formula  system  method  remark  result
aluminum adatom on the lutetium-terminated (100) face of C15-type Al2Lu  unreconstructed surface, lowest-energy termination  GGA-PBEsol  the same calculation in r2SCAN missed its lab check on pure metals' adatoms; this ideal face wouldn't be stable in equilibrium  migration barrier (along the slower of two perpendicular surface axes) 1.00 eV; activation energy of diffusion, formation plus migration (along the slower of two perpendicular surface axes, stoichiometric crystal at 300 °C) 1.20 eV; migration barrier (along the faster of two perpendicular surface axes) 0.90 eV; activation energy of diffusion, formation plus migration (along the faster of two perpendicular surface axes, stoichiometric crystal at 300 °C) 1.09 eV
hydrogenated amorphous silicon carbide (SiC:H) with 42% H (modelled as Si40C44H60)  one He atom  transition-state theory on PBE0-D3(BJ) on r2SCAN+rVV10 geometries  not checked against measurements; the glass is a bond-switching model; uncertain by an order of magnitude or more; a real film may be far more permeable  log10 of the permeability in mol/(m s Pa) (dilute gas, 25 °C, median over 5 cells) -22.4; log10 of the permeability in mol/(m s Pa) (dilute gas, 200 °C, median over 5 cells) -19.0; log10 of the permeability in mol/(m s Pa) (dilute gas, 400 °C, median over 5 cells) -17.3
HF* + * → F* + H* on Co(0001), with * a surface site  -  optB88-vdW//rev-vdW-DF2  not checked against measurements  reaction energy (each species adsorbed separately) -0.90 eV
vapor-phase elimination of atomic O from WO(OH) to give W(OH)  -  B2GP-PLYP-D3(BJ)//ωB97X-D3(BJ)  not checked against measurements; a ground state's spin is unsure  bond dissociation energy at 0 K 7.82 eV
the reaction Ti(NH2)Br2* → Ti(NH2)Br* + Br* on N/Ti-terminated TiN(100)  -  RPBE//rev-vdW-DF2  -  activation barrier from the adsorbed reactant 0.70 eV
reaction Co(acac)* → Co* + acac* on Co/Si-terminated CoSi(100)  acac: acetylacetonate  r2SCAN+rVV10//rev-vdW-DF2  the same calculation in rev-vdW-DF2 missed its lab check; the energy of spin polarization is rev-vdW-DF2's; the saddle has no imaginary mode on a rigid slab; may be too high, as its change with spin is borrowed; the barrier may be too low, as DFT didn't follow the whole path; a much lower path may exist; the slab's lower magnetic state isn't used  activation barrier from the adsorbed reactant 1.75 eV
pristine RuAl (110) facet  surface Ru atom (bonded to 6 Al and 4 Ru, and to Si and I of the adsorbate; 0.3 Å above the adsorbate-free surface's top heavy atom) beside reacted SiI4 (split into ISi (on Ru) and 3 × I (on Ru)), surface coverage 1.00 nm⁻²  r2SCAN ΔSCF on r2SCAN+rVV10 geometries  its lab check passed, but had no case like this; its calibration, in a metal, may not carry over; other products may be lower  core-level Ru 3d5/2 binding energy (from the Fermi level, calibrated to one measured line) 279.09 eV
Sc segregated to the Σ3 (111)[1-10] symmetric tilt GB in body-centred cubic Mo  substitutional (Mo replaced), solute loading 2.91 atoms per nm²  r2SCAN + Landauer transport  this method missed its lab check on pure metals' clean boundaries; may not be converged  specific resistance added to the clean boundary's 0.073 fΩ m²; specific resistance 0.859 fΩ m²; mean electron reflection probability 51.0 %; Landauer conductance per area 0.5931 ×10¹⁵ S/m²